Computed values

V3Al2C (space group P4_132) by r²SCAN -> ΔHf -0.47 eV/atom
Ti2V2Co (space group I4/mmm) by r²SCAN -> ΔHf -0.15 eV/atom
AgCuGa2O4 (space group P-6m2) by r²SCAN -> ΔHf -1.46 eV/atom
La2Co2O3Te2 (space group I4/mmm) by r²SCAN -> ΔHf -1.99 eV/atom
alpha-strontium phosphate (space group R-3m) by HSE06 -> ΔHf -3.01 eV/atom; vs observed: formation enthalpy -985.4 kcal/mol (298 K)
Ta2MoTc (space group Fm-3m) by r²SCAN -> ΔHf -0.39 eV/atom
Hf2BeSi (space group P21/m) by r²SCAN -> ΔHf -0.65 eV/atom
vanadium dioxide(B) (space group C2/m) by r2SCAN+U -> ΔHf -2.46 eV/atom; vs observed: VO2 (distorted TiO2 type, P21/c): formation enthalpy -718 kJ/mol
Cs2Zn3SiP4 (space group C222) by LAK -> ΔHf -0.52 eV/atom
Cs2SiO2(OH)2 (space group P-1) by r²SCAN -> ΔHf -2.00 eV/atom
Hg3ZnS4 (space group P-43m) by r2SCAN+rVV10 -> ΔHf -0.38 eV/atom
HfZr5N6 (space group C2/m) by r²SCAN -> ΔHf -1.93 eV/atom